DFT results

[HSE06 with spin-orbit coupling where it matters, at 300 K] CaThN2 (R-3m): HSE06 hole DOS mass = 2.59 m_e
[HSE06 with spin-orbit coupling where it matters, at 300 K] CdMgS2 (Pna21), carriers: holes: HSE06 hole DOS mass = 2.06 m_e
[HSE06 with spin-orbit coupling where it matters, at 300 K] Mg2CaAsP (P21/m), carriers: holes: HSE06 hole DOS mass = 0.54 m_e
[HSE06 with spin-orbit coupling where it matters, at 300 K] Mg3TeSe2 (Cmcm), carriers: holes: HSE06 hole DOS mass = 1.23 m_e
[HSE06 with spin-orbit coupling where it matters, at 300 K] AlBeMgAgTe4 (I-4): HSE06 hole DOS mass = 0.54 m_e
[HSE06 with spin-orbit coupling where it matters, at 300 K] chalcopyrite AlInAs2: HSE06 hole DOS mass = 0.65 m_e
[HSE06 with spin-orbit coupling where it matters, at 300 K] AlInP2 (I-42d): HSE06 hole DOS mass = 0.96 m_e
[HSE06 with spin-orbit coupling where it matters, at 300 K] MgCu2SiTe4 (I-42m): HSE06 hole DOS mass = 0.59 m_e
[HSE06 with spin-orbit coupling where it matters, at 300 K] Ag4SnGe3P4H12I8Br4 (P1), carriers: holes: HSE06 hole DOS mass = 0.57 m_e
[HSE06 with spin-orbit coupling where it matters, at 300 K] CdBeTe2 (P41212): HSE06 hole DOS mass = 0.53 m_e